According to CHGNet 0.3.0 (machine-learned potential), cubic CZr ([111] axis strained by +2%, remaining dimensions unchanged) has a frequency of the lowest Γ-point optical mode (negative values denote imaginary frequencies) of 116.5 1/cm. At the SevenNet-0 (machine-learned potential) level, InNi2Zn (P63/mmc, No. 194) shows a frequency of the lowest Γ-point optical mode (negative values denote imaginary frequencies) of 70.59 1/cm. At the r2SCAN level, CoPd3 (P4/mmm, No. 123) (+2% biaxial strain parallel to (001), zero out-of-plane strain) shows a frequency of the lowest Γ-point optical mode (negative values denote imaginary frequencies) of 93.26 1/cm. According to PBEsol, Al3BP3Sb (P3m1, No. 156) (at 2 GPa) has a frequency of the lowest Γ-point optical mode (negative values denote imaginary frequencies) of 39.51 1/cm. According to PET-OMat-S (machine-learned potential), AlHf4Pd (I422, No. 97) has a frequency of the lowest Γ-point optical mode (negative values denote imaginary frequencies) of 64.31 1/cm. At the r2SCAN level, Co3TaTi4 (P4/mmm, No. 123) shows a frequency of the lowest Γ-point optical mode (negative values denote imaginary frequencies) of 70.19 1/cm. At the PET-OMat-S (machine-learned potential) level, CoIn2Pd2 (P3m1, No. 156) shows a frequency of the lowest Γ-point optical mode (negative values denote imaginary frequencies) of 87.71 1/cm. According to r2SCAN, HfScAu8Zn2 (P-1) (at 4.5 GPa) has a frequency of the lowest Γ-point optical mode (negative values denote imaginary frequencies) of 42.90 1/cm. According to r2SCAN, Br6CaLaNa (P3, No. 143) (ε_biax = -2.25% in the (11-20) plane) has a frequency of the lowest Γ-point optical mode (negative values denote imaginary frequencies) of 44.26 1/cm, a mean electronic dielectric constant ε_∞ of 3.856 and a long-wavelength refractive index n_∞ averaged over polarisation directions of 1.964. At the HISS+SOC level, VRu2Mg (Fm-3m) (at 10 GPa) shows a frequency of the lowest Γ-point optical mode (negative values denote imaginary frequencies) of 182.9 1/cm. At the MACE-MPA-0 (machine-learned potential) level, Ni2ZnSb (Fm-3m) shows a frequency of the lowest Γ-point optical mode (negative values denote imaginary frequencies) of 78.08 1/cm. According to r2SCAN+rVV10, SnAs2Se2Te2 (R3m) (on the lattice of SnSb2Se2Te2) has a frequency of the lowest Γ-point optical mode (negative values denote imaginary frequencies) of -99.23 1/cm. According to HSE06, FePPd (P4/nmm, No. 129) (remark: doubtful) has a frequency of the lowest Γ-point optical mode (negative values denote imaginary frequencies) of 64.92 1/cm. According to r2SCAN, CuGe3La3 (Imm2, No. 44) (ε_biax = -2% in the (001) plane) has a frequency of the lowest Γ-point optical mode (negative values denote imaginary frequencies) of 56.19 1/cm. According to HSE06, CaO8P2Zr (P-3m1, No. 164) has a frequency of the lowest Γ-point optical mode (negative values denote imaginary frequencies) of -108.5 1/cm. According to r2SCAN+D3(BJ), Mo2SeTe3 (Pm) (-3% uniaxial strain along [100]) has a frequency of the lowest Γ-point optical mode (negative values denote imaginary frequencies) of 99.41 1/cm.